Calculated properties

With rev-vdW-DF2, we obtain for the reaction (CH3)2NNH2* → CH3N(CH2)NH2* + H* on Ru(0001) precovered with 1.3 COD per nm² (1.59 nm² cell, cod: 1,5-cyclooctadiene) (remark: this method missed its lab check on clean surfaces' barriers; any barrier to entering the layer is left out) a TS energy vs. gas-phase reactant of -0.80 eV. Calculations on elimination of one CH3CH(CH2)CH3 ligand from surface-bound Al(CH3CH(CH2)CH3)2(ethylcyclopentadienyl), leaving Al(CH3CH(CH2)CH3)(ethylcyclopentadienyl)* and CH3CH(CH2)CH3* on the Al-terminated (10-11) face of Ni2Al3 with optB88-vdW//rev-vdW-DF2 (remark: the same calculation in rev-vdW-DF2 missed its lab check; the barrier may be too low, as DFT didn't follow the whole path) yield a TS energy vs. gas-phase reactant of -1.62 eV. Calculations on the reaction HCl* → Cl* + H* on Si-terminated Mo3Si(110) precovered with 8.9 C per nm² (1.35 nm² cell) with rev-vdW-DF2 (remark: this method missed its lab check on clean surfaces' barriers; the surface itself rearranges; may include a further rebuilding of the surface; any barrier to entering the layer is left out) yield a TS energy vs. gas-phase reactant of -0.11 eV. With optB88-vdW//rev-vdW-DF2, we obtain for adsorbed CH3CH2OH → adsorbed CH3CH2O + adsorbed H on Ir(111) bearing 2.5 Me-amd ligands per nm² (1.61 nm² cell, Me-amd: N,N'-dimethylacetamidinate) (remark: the same calculation in rev-vdW-DF2 missed its lab check on clean surfaces' barriers; any barrier to entering the layer is left out) a TS energy vs. gas-phase reactant of -0.21 eV. Calculations on the reaction Al(C2H5)3* → Al(C2H5)2* + C2H5* on Al-terminated γ-TiAl(110) precovered with 7.3 Br per nm² (1.37 nm² cell) with RPBE//rev-vdW-DF2 (remark: the layer has a lower arrangement that the search missed; the saddle has no imaginary mode on a rigid slab; the surface itself rearranges; may include a further rebuilding of the surface; any barrier to entering the layer is left out; the saddle is mainly another motion than the bond's breaking) yield a TS energy vs. gas-phase reactant of 0.45 eV. Calculations on the decomposition of SiHCl3* into SiCl3* and H* over Si-terminated C54 TiSi2(111) with CH3CH(CH3)O preadsorbed at 4.4 × 10¹⁴ cm⁻² (1.36 nm² cell) with r2SCAN+rVV10//rev-vdW-DF2 (remark: the same calculation in rev-vdW-DF2 missed its lab check on clean surfaces' barriers; the layer has a lower arrangement that the search missed; the barrier may be too high, as the path starts above the reactants' lowest state; the surface itself rearranges; counts from the reactant's rearranged layer; the top may be too high, as its layer is in a higher form than the reactant's; the search may have missed a lower arrangement of the layer; the barrier may be too low, as DFT didn't follow the whole path) yield a TS energy vs. gas-phase reactant of 1.49 eV. With optB88-vdW//rev-vdW-DF2, we obtain for the reaction SiH3Cl* → SiH3* + Cl* on Si-terminated NbSi2(10-12) precovered with 7.8 CH3O per nm² (1.53 nm² cell) (remark: the same calculation in rev-vdW-DF2 missed its lab check on clean surfaces' barriers; the saddle has no imaginary mode on a rigid slab; the surface itself rearranges; the layer rearranges into a higher form than its reference, and a lower one may exist; the barrier may be too low, as DFT didn't follow the whole path) a TS energy vs. gas-phase reactant of 1.67 eV. Calculations on the reaction Co(CO)4* → Co(CO)3* + CO* on Al/Co-terminated CoAl(110) precovered with 4.4 H per nm² (0.91 nm² cell) with optB88-vdW//rev-vdW-DF2 (remark: the same calculation in rev-vdW-DF2 missed its lab check on clean surfaces' barriers) yield a TS energy vs. gas-phase reactant of -3.63 eV. With RPBE//rev-vdW-DF2, we obtain for the reaction Rh(EtCp)(cod)* → Rh(cod)* + (EtCp)* on Rh(211) precovered with 7.3 CO per nm² (1.78 nm² cell, cod: 1,5-cyclooctadiene) a TS energy vs. gas-phase reactant of 3.20 eV. With r2SCAN+rVV10//rev-vdW-DF2, we obtain for the reaction chd* → cyclo[CH2CHCHCHCHCH]* + H* on Mo(110) precovered with 2.3 acac per nm² (1.75 nm² cell, acac: acetylacetonate, chd: 1,3-cyclohexadiene) (remark: the same calculation in rev-vdW-DF2 missed its lab check on clean surfaces' barriers; the layer has a lower arrangement that the search missed; any barrier to entering the layer is left out) a TS energy vs. gas-phase reactant of -1.61 eV. Calculations on the reaction CoCp(CO)2* → Co(cyclo[CCHCHCHCH])(CO)2* + H* on Co/Si-terminated CoSi(100) precovered with 14.1 Si per nm² (1.56 nm² cell) with r2SCAN+rVV10//rev-vdW-DF2 (remark: the same calculation in rev-vdW-DF2 missed its lab check on clean surfaces' barriers; the barrier may be too high, as the path starts above the reactants' lowest state; the surface itself rearranges; the slab's lower magnetic state isn't used) yield a TS energy vs. gas-phase reactant of 0.07 eV. Calculations on Si3H8* dissociation into SiH3SiHSiH3* and H* on Si-terminated TaSi2(10-12) with 15.7 preadsorbed F atoms per nm² (1.53 nm² cell) with rev-vdW-DF2 (remark: this method missed its lab check on clean surfaces' barriers; the layer has a lower arrangement that the search missed; the surface itself rearranges; counts from the reactant's rearranged layer; the top may be too high, as its layer is in a higher form than the reactant's; the search may have missed a lower arrangement of the layer; may include a further rebuilding of the surface) yield a TS energy vs. gas-phase reactant of 0.85 eV. With r2SCAN+rVV10//rev-vdW-DF2, we obtain for RhCl(CO)2* dissociation to RhCl(CO)* and CO* on Al–Rh-terminated RhAl(110) with an adlayer of 15.8 Al atoms nm⁻² (1.01 nm² cell) (remark: the same calculation in rev-vdW-DF2 missed its lab check on clean surfaces' barriers; the barrier may be far too high, as the path may not begin at the reactant's lowest pose; the saddle has no imaginary mode on a rigid slab; the surface itself rearranges) a TS energy vs. gas-phase reactant of -3.54 eV. Calculations on the dissociation of adsorbed AlI3 into adsorbed AlI2 and I on Al/Ir-terminated IrAl(110) with 9.8 preadsorbed F atoms per nm² (1.02 nm² cell) with r2SCAN+rVV10//rev-vdW-DF2 (remark: the same calculation in rev-vdW-DF2 missed its lab check on clean surfaces' barriers; the layer has a lower arrangement that the search missed; the barrier may be too high, as the path starts above the reactants' lowest state; the saddle has no imaginary mode on a rigid slab; the surface itself rearranges; the layer rearranges into a higher form than its reference, and a lower one may exist; the search may have missed a lower arrangement of the layer; may include a further rebuilding of the surface) yield a TS energy vs. gas-phase reactant of -3.61 eV. Calculations on the reaction AlCl3* → AlCl2* + Cl* on Al-terminated RuAl(100) precovered with 2.5 acac per nm² (1.61 nm² cell, acac: acetylacetonate) with optB88-vdW//rev-vdW-DF2 (remark: the same calculation in rev-vdW-DF2 missed its lab check on clean surfaces' barriers; the saddle has no imaginary mode on a rigid slab; any barrier to entering the layer is left out) yield a TS energy vs. gas-phase reactant of -2.11 eV. Calculations on hydrogen transfer to the surface (AlH(CH3)2* → Al(CH3)2* + H*) on θ-CuAl2(001) with Al termination and an initial I adatom density of 6.8 nm⁻² (1.46 nm² cell) with optB88-vdW//rev-vdW-DF2 (remark: the same calculation in rev-vdW-DF2 missed its lab check on clean surfaces' barriers; the surface itself rearranges; the layer rearranges into a higher form than its reference, and a lower one may exist; any barrier to entering the layer is left out) yield a TS energy vs. gas-phase reactant of -0.44 eV. With optB88-vdW//rev-vdW-DF2, we obtain for adsorbed AlCl3 → adsorbed AlCl2 + adsorbed Cl on Al/Ni-terminated NiAl(110) bearing 3.0 Me-amd ligands per nm² (1.64 nm² cell, Me-amd: N,N'-dimethylacetamidinate) (remark: the same calculation in rev-vdW-DF2 missed its lab check on clean surfaces' barriers; any barrier to entering the layer is left out) a TS energy vs. gas-phase reactant of -0.72 eV. With r2SCAN+rVV10//rev-vdW-DF2, we obtain for the reaction Ni(CH2CHCH2)(Cp)* → Ni(CH2CHCH2)* + (Cp)* on Ni-terminated δ-Ni2Si(100) (axes b < a < c) precovered with 7.6 H per nm² (1.05 nm² cell) (remark: the same calculation in rev-vdW-DF2 missed its lab check on clean surfaces' barriers; the layer rearranges into a higher form than its reference, and a lower one may exist) a TS energy vs. gas-phase reactant of -2.13 eV. Calculations on the reaction SiH3N(CH3)2* → SiH2N(CH3)2* + H* on Si-terminated PtSi(011) (axes b < a < c) precovered with 3.8 CH3 per nm² (1.58 nm² cell) with rev-vdW-DF2 (remark: this method missed its lab check on clean surfaces' barriers; any barrier to entering the layer is left out) yield a TS energy vs. gas-phase reactant of -0.64 eV. With rev-vdW-DF2, we obtain for SiH3Cl* → SiH2Cl* + H* on the Si-terminated CoSi2(111) surface with 1.3 iPr-amd/nm² preadsorbed (1.49 nm² cell, iPr-amd: N,N'-diisopropylacetamidinate) (remark: this method missed its lab check on clean surfaces' barriers; any barrier to entering the layer is left out; DFT didn't follow the whole path) a TS energy vs. gas-phase reactant of 0.19 eV.